Simulation summary

| compound | system | functional | remark | result |
|---|---|---|---|---|
| pristine (100) surface of TiN | reaction GaCl3 → GaCl2* + Cl* at a full inhibitor layer of butanethiol (bound by BuSH → C4H9S* + ½ H2; 5.6 per nm²), 1.78 nm² surface unit cell | optB88-vdW//r²SCAN+rVV10 | not checked against measurements; other bonds change too; the inhibitors move aside, over an unknown barrier; the reference layer relaxed to a lower form | reaction energy from the separated reactants to the adsorbed products 0.49 eV |
| clean W(110) | reaction [C5H7O2]* + WF6 → F* + [C5H7O2]WF5* at a full inhibitor layer of acetylacetone (enol) (bound by Hacac → C5H7O2* + ½ H2; 2.7 per nm²), 1.48 nm² surface unit cell | r²SCAN+rVV10 | - | interatomic distance between the reacting tungsten and oxygen atoms at the transition state 2.08 Å; shorter active W-F distance in the transition state 1.99 Å; reacting W-F distance at the transition state (longer of two) 2.43 Å |
| bare Cu(111) | reaction Ta(NtBu)(NMe2)3 → C10H26N4Ta* + H* (by C-H scission; Ta(NtBu)(NMe2)3 = (tert-butylimido)tris(dimethylamido)tantalum) at a full inhibitor layer of aniline (bound by aniline → C6H6N* + ½ H2; 5.4 per nm²), 1.48 nm² cell | rev-vdW-DF2//r²SCAN+rVV10 | not checked against measurements; a surface atom is drawn up, over an unknown barrier; from a constrained structure, not a true saddle | transition-state energy relative to the separated reactants 2.53 eV; activation energy E_a referenced to the adsorbed state 3.15 eV; change in transition-state energy due to the inhibitor (inhibited − uninhibited, most favorable site on each) 2.98 eV |
| unpassivated a-HfO2 slab without adsorbates | reaction [C2H6N]* + Ru(EtCp)2 → EtCp* + [C2H6N]Ru(EtCp) (Ru(EtCp)2 = bis(ethylcyclopentadienyl)ruthenium) at a full inhibitor layer of (dimethylamino)trimethylsilane (bound by SiMe3(NMe2) → SiC3H9* + C2H6N*; 0.8 per nm²), 1.19 nm² surface unit cell | HSE06-D3(BJ)//r²SCAN+rVV10 | not checked against measurements; an unconfirmed saddle; one patch of a glass that a learned potential made | transition-state energy relative to the separated reactants 2.63 eV; activation energy E_a referenced to the adsorbed state 3.97 eV |
| amorphous SiO2 with a methylated surface, used as a model of SiOCH, having 2.8 Si-CH3 and 1.4 OH per square nanometer | reaction O-H* + Ir(MeCp)(chd) → O-Ir(MeCp)(chd·H)* (Ir(MeCp)(chd) = (1,3-cyclohexadiene)(methylcyclopentadienyl)iridium), A = 1.45 nm², P = 10 Pa | transition-state theory on ωB97M-V//r²SCAN+rVV10 | r2SCAN+rVV10 missed its lab check on sticking probabilities; one patch of a glass that a learned potential made; the product can fall back, so it assumes a further step that takes 1 s; the slab may have a lower form | log10(r_net / s⁻¹) per site at 150 °C, competing reactions neglected -10.8; log10(r_net / s⁻¹) per site at 250 °C, competing reactions neglected -11.3; log10(r_net / s⁻¹) per site at 350 °C, competing reactions neglected -12.0; log10(r_net / s⁻¹) per site at 450 °C, competing reactions neglected -12.5 |
| O-precovered Ru(0001) (θ = 0.25 ML, hcp hollows, 2×2 structure) | reaction MoCl5 → MoCl4* + Cl* at a full inhibitor layer of (dimethylamino)trimethylsilane (bound by SiMe3(NMe2) → SiC3H9* + C2H6N*; 1.1 per nm²), less one molecule per cell,, 1.76 nm² surface unit cell | r²SCAN+rVV10 | not checked against measurements; other bonds change too | reaction energy from the separated reactants to the adsorbed products -5.07 eV |